GGA-PBEsol gives hexagonal Ti4AuAsO2 (space group P-6m2) a N(E) within ~0.2 eV of E_F of 0.463 states/eV per atom.
SCAN+rVV10 predicts that rhombohedral Eu3HgSTe3 (space group R3m) has a N(E) within ~0.2 eV of E_F of 1.510 states/eV per atom, a spin polarization near E_F of 98.95 % and a maximum atom-resolved spin moment of 6.611 Bohr magnetons.
GGA-PBEsol gives orthorhombic CaIrIn2 (space group Cmcm) a N(E) within ~0.2 eV of E_F of 0.454 states/eV per atom.
LDA predicts that tetragonal TaPt6Sn (space group P4/mmm) ((001) biaxial strain, ε = -4.5%) has a N(E) within ~0.2 eV of E_F of 0.647 states/eV per atom.
M06-SX predicts that L12 VRh3 (+2.4% (111) biaxial strain, out-of-plane dimension fixed) has a N(E) within ~0.2 eV of E_F of 0.319 states/eV per atom and a ⟨v_F⟩ of 8.800 10⁵ m/s.
r²SCAN gives TiCr2 (space group Fd-3m) (at 8 GPa) a N(E) within ~0.2 eV of E_F of 0.488 states/eV per atom.
BEEF-vdW gives rhombohedral Au2CuSn4 (space group R-3m) a N(E) within ~0.2 eV of E_F of 0.434 states/eV per atom.
vdW-DF-C09 predicts that Ba2RhPdSn4 (space group Amm2) (+3% biaxial strain in the (100) plane) (remark: doubtful: the k-mesh, or the interpolation on it, may be too coarse) has a N(E) within ~0.2 eV of E_F of 0.479 states/eV per atom.